Calculated properties

We ran PBE+D3(BJ) on a neutral Al interstitial in CuAu-ordered Ga0.5Al0.5As (32-site supercell, all Δμ = 0 relative to the elemental phases) (remark: doubtful: it includes the strain energy of another functional's geometry) and found that its ΔEf is 2.7 eV.
We ran MACE-MPA-0 (machine-learned potential) on neutral O in an interstitial position in CuAu-type NaBi (32-atom cell, Bi-rich growth conditions) and found that its ΔEf is -2.3 eV.
When a neutral Ga antisite on the B site in Cu2GaBSe4 [I-4] (32-site supercell, all Δμ = 0 relative to the elemental phases) is calculated with PET-MAD-S 1.6 (machine-learned potential), the ΔEf is -1.2 eV.
We ran PBE+D3(BJ) on a neutral Mg vacancy in magnesite (MgCO3) [R-3c] (40-atom cell, from the pure elements) (remark: doubtful: it includes the strain energy of another functional's geometry) and found that its ΔEf is 9.3 eV.
When a neutral vacant Sb site in In3P2Sb [I-4m2] (30-site supercell, all Δμ = 0 relative to the elemental phases) is calculated with PBE+D3(BJ) (remark: doubtful: it includes the strain energy of another functional's geometry), the ΔEf is 0.9 eV.
We ran PBE on a neutral vacant Si site in ordered Ge0.8Si0.2 [Imma] (30-atom cell, Si-rich growth conditions) (remark: doubtful: it includes the strain energy of another functional's geometry) and found that its ΔEf is 2.5 eV.
When neutral Li in an interstitial position in Si (elemental silicon) (54-site supercell, all Δμ = 0 relative to the elemental phases) is calculated with revPBE, the ΔEf is 0.4 eV.
When a neutral Co-on-Mn antisite in MnCoSb6 [C2/m] (32-atom cell, from the pure elements) is calculated with r2SCAN (remark: doubtful: it includes the strain energy of another functional's geometry), the ΔEf is -0.8 eV.
When a neutral N interstitial in Y3Al2InN6 [P31m] (36-site supercell, all Δμ = 0 relative to the elemental phases) is calculated with MACE-MPA-0 (machine-learned potential), the ΔEf is 0.9 eV.
We ran MACE-MPA-0+D3(BJ) (machine-learned potential) on a neutral O vacancy in Bi2O2Se [I4/mmm] (25-atom cell, from the pure elements) and found that its ΔEf is 3.4 eV.
We ran PBE on a neutral vacant C site in rock-salt tantalum(IV) carbide (32-atom cell, C-rich growth conditions) (remark: doubtful: it includes the strain energy of another functional's geometry) and found that its ΔEf is 0.8 eV.
When a neutral Sb vacancy in GeBiSbTe4 [R3m] (28-atom cell, from the pure elements) is calculated with rev-vdW-DF2, the ΔEf is 1.7 eV.
We ran PBEsol on a neutral vacant N site (next to 1 Ge and 3 Si) in GeSi2N4 [Imma] (28-site supercell, all Δμ = 0 relative to the elemental phases) and found that its ΔEf is 4.4 eV.
We ran PBEsol on a neutral H interstitial in zinc-blende AlP [F-43m] (54-atom cell, P-rich) (remark: doubtful) and found that its ΔEf is 1.7 eV.
When a neutral vacant Ru site (site 2 of 2) in ordered W0.5Mo0.5Ru3 [P-6m2] (24-site supercell, all Δμ = 0 relative to the elemental phases) is calculated with PBEsol, the ΔEf is 3.0 eV.
When a neutral vacant S site (site 1 of 3) in WMoS3Te [P3m1] (24-site supercell, all Δμ = 0 relative to the elemental phases) is calculated with rev-vdW-DF2, the ΔEf is 3.5 eV.
We ran r2SCAN+rVV10 on a neutral As antisite on the In site (next to 6 Sb) in In3AsSb2 [P-3m1] (24-site supercell, all Δμ = 0 relative to the elemental phases) (remark: doubtful: it includes the strain energy of another functional's geometry) and found that its ΔEf is 0.3 eV.
When a neutral Si antisite on the Ni site (site 1 of 2) in orthorhombic dinickel silicide (24-atom cell, Ni-rich growth conditions) is calculated with MS2 (remark: doubtful: it includes the strain energy of another functional's geometry), the ΔEf is 3.0 eV.
We ran MACE-MPA-0 (machine-learned potential) on a neutral vacant N site (site 3 of 8) in ordered Si0.5Ge2.5N4 [Pm] (28-site supercell, all Δμ = 0 relative to the elemental phases) and found that its ΔEf is 1.9 eV.
We ran PBE on a neutral Al vacancy (next to 8 Al and 4 Ta) in Ta2AgAl5 [P4/mmm] (32-atom cell, from the pure elements) and found that its ΔEf is 2.8 eV.
When neutral H in an interstitial position in Zn6S5Se [Cm] (24-site supercell, all Δμ = 0 relative to the elemental phases) is calculated with PBE, the ΔEf is 2.4 eV.
When a neutral Hf vacancy in HfNbS4 [P-3m1] (24-atom cell, from the pure elements) is calculated with PBE+D3(BJ), the ΔEf is 8.5 eV.
We ran PET-OMat-S (machine-learned potential) on a neutral In interstitial in ordered InP0.8Sb0.2 [Cm] (30-site supercell, all Δμ = 0 relative to the elemental phases) and found that its ΔEf is 2.0 eV.
We ran PBE+D3(BJ) on a neutral vacant S site (site 3 of 4) in ordered W0.75Mo0.25S2 [Pmm2] (24-site supercell, all Δμ = 0 relative to the elemental phases) and found that its ΔEf is 3.5 eV.
We ran PBEsol on a neutral In antisite on the As site (site 4 of 5) in In6PAs5 [Cm] (36-site supercell, all Δμ = 0 relative to the elemental phases) (remark: doubtful) and found that its ΔEf is 2.1 eV.
When a neutral Si antisite on the Co site (next to 6 Co, 1 Ge and 6 Si) in ordered CoGe0.25Si0.75 [R3] (32-site supercell, all Δμ = 0 relative to the elemental phases) is calculated with SevenNet-0 (machine-learned potential), the ΔEf is 2.4 eV.
When a neutral vacant N site (next to 1 Hf, 3 Ti and 2 Zr) in HfZrTi4N6 [C2/m] (24-site supercell, all Δμ = 0 relative to the elemental phases) is calculated with PBEsol, the ΔEf is 3.0 eV.
We ran PET-OMat-S (machine-learned potential) on a neutral vacant Ti site in TiCrC2 [R-3m] (28-site supercell, all Δμ = 0 relative to the elemental phases) and found that its ΔEf is 5.1 eV.
We ran PET-OMat-S (machine-learned potential) on a neutral Fe antisite on the Co site (next to 4 Co, 4 Fe and 4 Pt) in Fe2Pt3Co3 [P-4m2] (32-site supercell, all Δμ = 0 relative to the elemental phases) and found that its ΔEf is 0.0 eV.
When a neutral vacant Se site (site 5 of 7) in Te5Se7 [P1] (36-atom cell, Se-rich growth conditions) is calculated with PBEsol, the ΔEf is 1.0 eV.
We ran PBEsol on neutral B in an interstitial position in ordered Ga0.2Al0.8 [P-1] (35-atom cell, Al-rich growth conditions) and found that its ΔEf is 1.2 eV.
We ran PET-MAD-S 1.6 (machine-learned potential) on a neutral vacant S site in CuAlSSe [Cm] (biaxial ε∥ = -2.25%, (11-20) plane in the ordered lattice's basis, cell size 36 atoms, μi at pure-element values) and found that its ΔEf is 2.5 eV.